Simulation summary

compound, symmetry, theory, result, experimental value
Ba₃FeMo₂O₁₂, "C2/c, no. 15", r2SCAN+U, D_calc 4.80 g/cm³; energy above the lowest-energy combination of other phases 61 meV per atom, -
Sr5BiP2F, I4/mcm, r2SCAN meta-GGA, D_calc 4.60 g/cm³; energy above the lowest-energy combination of other phases -66 meV per atom; E_coh 3.91 eV per atom, -
IrPt₃Si₂, "Pmmm, no. 47", r2SCAN meta-GGA, D_calc 15.24 g/cm³; E_coh 6.37 eV per atom; DOS at EF 0.164 per eV per atom, -
Ni₄Be₃Si, "R-3m, no. 166", r2SCAN meta-GGA, D_calc 6.46 g/cm³; energy above the lowest-energy combination of other phases 7 meV per atom; DOS at EF 0.52 per eV per atom, -
Cs₂Ba₅Nb₆O₂₁, "R-3m, no. 166", r2SCAN meta-GGA, D_calc 5.79 g/cm³; energy above the lowest-energy combination of other phases 35 meV per atom; E_coh 6.26 eV per atom, -
Cs₈Co₃FeW₃ReN₁₄, "P1, no. 1", r2SCAN meta-GGA, D_calc 5.83 g/cm³; energy above the lowest-energy combination of other phases 75 meV per atom; E_coh 4.50 eV per atom, -
Cs3Sc6S10, Pm, r2SCAN+rVV10, D_calc 3.46 g/cm³; energy above the lowest-energy combination of other phases 56 meV per atom; E_coh 5.13 eV per atom; DOS at EF 0.19 per eV per atom, -
A-La₂O₃, -, r2SCAN+rVV10, D_calc 6.66 g/cm³; energy above the lowest-energy combination of other phases -452 meV per atom; E_coh 7.12 eV per atom, "density = 6.51 g/cm³ (theoretical full density), cohesive energy = 6.98 eV per atom (atomization enthalpy at 298 K, from measured heats, thermochemical cycle)"